Computed values

FeSi4O4 (space group No. 65) | r2SCAN+rVV10 | net magnetization 0.28 μB per atom
Mn3B7O13Br (space group F-43c), spins up-up-down | LDA | net magnetization 0.21 μB per atom